Computed values

With WC, we obtain for the (110) surface of Heusler ScCu2In (Fm-3m) (6.8 Å film) an electronic DOS in a window of about ±0.2 eV centered on the Fermi energy of 0.660 states/eV per atom.
With PET-OMat-S (machine-learned potential), we obtain for InGaAl2Se6 (#6) a formation energy from the elements of -0.66 eV/atom.